DFT results

formula; space group; case; functional; remark; result; lab value
rhombohedral ordered GeTe0.25S0.75; R3; -; r2SCAN; -; net magnetic moment μ 0.0 μ_B/atom; -
tetragonal LaNiGe3; I4mm; -; r2SCAN, harmonic; -; "softest optical mode frequency at the Γ point (r2SCAN, negative for an unstable mode) 102 cm^-1; frequency of the top phonon branch at Γ at the r2SCAN level, ignoring LO-TO splitting 242 cm^-1; lowest r2SCAN vibrational frequency among modes that double the unit cell (negative for an imaginary mode) 68 cm^-1; frequency of the most unstable phonon mode from r2SCAN (negative, or 0 if all modes are stable) 0 cm^-1; upper limit of the r2SCAN phonon spectrum 251 cm^-1; average phonon frequency ⟨ω⟩ calculated with r2SCAN 150 cm^-1"; -
hexagonal ErLuNi2I; P63mc; -; r2SCAN; 4f levels left out; calculated band gap 0.0 eV; -
CaAl2ThO6; Pmn21; -; r2SCAN; -; net magnetic moment μ 0.0 μ_B/atom; -
Ba3MgS3Br2; P63/mcm; -; r2SCAN; -; atomic volume 28 Å^3/atom; -
orthorhombic TiW2B4; Immm; O_i center; r2SCAN; -; "binding energy of an extra oxygen atom to the host lattice -1.16 eV; partial atomic volume of a single added O atom 12.1 Å3; M_tot(host cell + one O atom) − M_tot(host cell) 0.00 Bohr magnetons"; -
monoclinic CaHPO4; C2; -; r2SCAN; -; "ρ_calc 2.95 g/cm^3; energy relative to the most stable decomposition products 25 meV atom⁻¹; cohesive energy 5.30 eV per atom"; CaHPO4 (monetite, P-1): density 2.929 g/cm³ (synthetic)
trigonal TlHfS2; P3m1; -; r2SCAN+rVV10; -; net magnetic moment μ 0.0 μ_B/atom; -
2H-TaTe2; -; -; r2SCAN+rVV10; the magnetic order is undecided; "maximum magnetic moment on an individual atom 0.43 Bohr magnetons; net magnetization 0.10 T; absolute spin polarisation at the Fermi level 15 %; energy of the lowest non-ferromagnetic order relative to the ferromagnetic state 1.2 meV per magnetic atom"; -
orthorhombic MgZn2S3; Cmc21; -; HSE06; -; calculated minimum direct energy gap 3.88 eV; -
Hf2SnN MAX phase; P63/mmc; (0001) surface; r2SCAN; -; specific surface energy 1.6 J/m^2; -
orthorhombic Ca3Cu4Ge4(1 0 0) slab; Immm; -; r2SCAN; -; r2SCAN molecular adsorption energy of NH3 -0.88 eV; -
hydrogen in copper with 50 ppm of scandium at −1.5 GPa and 141°C; -; -; LDA; positive pressure is hydrostatic tension; "diffusion barrier 0.418 eV; trap binding energy 0.0889 eV; log10(D_app [m²/s]) -11.42; decimal logarithm of the permeability coefficient Φ in mol s⁻¹ m⁻¹ Pa^(−½) -14.13"; -
orthorhombic PtInCl7; C222; -; HSE06; -; calculated minimum direct energy gap 3.12 eV; -
tetragonal InCl(0 0 1) slab; P4/nmm; -; r2SCAN+rVV10; -; specific surface energy 0.1 J/m^2; -
orthorhombic Er3Ni2Bi3; Imm2; -; r2SCAN; -; atomic volume 24 Å^3/atom; -